DFT results

tetragonal Pt2Si by rev-vdW-DF2 -> shortest Pt-Pt distance 2.797 Å, shortest Pt-Si distance 2.483 Å